DFT results

Crystal  Space group  Method  Result
BeMoN2  P63mc  r2SCAN meta-GGA  mean Bader basin volume (Be) 1.6 Å³; mean Bader basin volume (Mo) 10.3 Å³; mean Bader basin volume (N) 11.9 Å³
Sr-Ca-Ir compound Sr₃CaIr₈  #160  r2SCAN meta-GGA  mean Bader basin volume (Sr) 15.7 Å³; mean Bader basin volume (Ca) 12.3 Å³; mean Bader basin volume (Ir) 20.7 Å³
AsAuOSe  #4  r2SCAN meta-GGA  mean Bader basin volume (Au) 31.5 Å³; mean Bader basin volume (As) 19.8 Å³; mean Bader basin volume (O) 15.7 Å³; mean Bader basin volume (Se) 26.6 Å³
Dy₂CdGe₂ (dysprosium cadmium germanide)  #127  r2SCAN meta-GGA  mean Bader basin volume (Dy) 17.9 Å³; mean Bader basin volume (Cd) 25.1 Å³; mean Bader basin volume (Ge) 24.8 Å³